formula & symmetry & case & method & work function Φ [eV] \\
\hline
tetragonal SrMg$_2$PtGa & No. 107 & (100) face, 6.6 Å film & r2SCAN+SOC & 3.37 \\
BaCu2Al & Pmmn & (010) surface, 13.9 Å film & vdW-DF2 & 3.24 \\
ScHfIrCu & F-43m & (110) surface, 4.5 Å film & vdW-DF-cx & 3.09 \\
TiTa2Ge6 & C222 & (001) surface, 13.5 Å film & DFT (r2SCAN) & 4.33 \\